Calculated properties

orthorhombic Sr2ZrGeO6 (Ima2) by HSE06 -> calculated E_g (direct) 4.69 eV, calculated band gap including spin-orbit coupling 4.53 eV
orthorhombic RbB3O5 (P212121) by r²SCAN -> net magnetization 0.00 μB per atom